{"compound": "wurtzite AlN with Mg on 16.7% of the cation sites and Ta on 8.33% of the cation sites", "system": "(0001) film at -2% biaxial strain, one quasi-random Al36Mg8Ta4N48 cell", "method": "DFT-PBEsol", "remark": "not checked against measurements", "longitudinal sound speed along c at open circuit [km/s]": 9.05}
{"compound": "amorphous In-Ga-Zn oxide (In:Ga:Zn = 5:1:3)", "system": "O atom (bonded to 2 In, 1 Ga and 1 Zn at 1.84 to 2.44 Å), defect-free, quenched sample 2", "method": "r²SCAN with semicore states", "remark": "such values missed their lab check; a learned potential made the glass", "quadrupole coupling C_Q of ¹⁷O [MHz]": -3.97}